{"formula": "InGaSeS₂", "sg": "Cmc2₁, no. 36", "case": "300 K", "xc": "r²SCAN+rVV10", "frequency at 50% cumulative lattice thermal conductivity [1/cm]": 36, "frequency at 90% cumulative lattice thermal conductivity [1/cm]": 96}
{"formula": "Pd(SO₄)₂", "sg": "C2/m, no. 12", "xc": "r²SCAN+rVV10 and r²SCAN", "wavenumber of the most intense infrared band [1/cm]": 967, "intensity of the strongest IR band [km/mol]": 2936, "total IR intensity [km/mol]": 7945, "ωLO,max [1/cm]": 1349}